Simulation summary

| Formula | Space group | System | Functional | Remark | Mean electron mass [m_e] |
|---|---|---|---|---|---|
| MgPb$_3$SnTe$_5$ | No. 160 | - | rev-vdW-DF2 | - | 0.18 |
| Ba2Nb2O7 | C2/m | - | AM05 | - | 1.55 |
| MgAs$_2$O$_4$ | No. 12 | - | PBEsol | doubtful | 0.62 |
| KZnSO$_4$F | No. 15 | - | BEEF-vdW | - | 0.59 |
| CsRbBr$_2$F$_2$ | No. 107 | - | r2SCAN | - | 1.40 |
| SrSnS2 | Cm | - | LDA | - | 0.22 |
| Sr2CaSnTe2Se2 | P2/m | - | mTASK | - | 0.38 |
| Al$_4$SnSb$_2$Te | No. 121 | - | LMBJ | doubtful | 0.20 |
| Hg$_3$As$_2$Br$_2$ | No. 2 | - | rVV10 | doubtful | 0.28 |
| Ca2RuH6 | Fm-3m | on the lattice of Sr2RuH6 | optB88-vdW | - | 0.75 |
| Sr$_2$SiF$_8$ | No. 12 | - | TM | - | 0.56 |
| Pb$_2$Zn$_2$SSe$_3$ | No. 160 | - | r2SCAN+rVV10 | - | 0.68 |
| Pb$_2$Ge$_3$SeTe$_4$ | No. 44 | - | r2SCAN | - | 0.18 |
| YLu3S8 | P1 | - | vdW-DF-C09 | - | 0.37 |
| LuSbO$_4$ | No. 88 | - | r2SCAN | - | 0.37 |
| BeCd$_3$Se$_2$Te$_2$ | No. 5 | - | r2SCAN | - | 0.13 |